Q: What does r²SCAN+U give for iron orthovanadate-I?
A: The computed Eg (Li-filled) is 1.04 eV.

Task: estimate the r²SCAN+U result for monoclinic K2BaV2(PO4)4 (C2/m).
Answer: computed Eg (Li-filled) 1.66 eV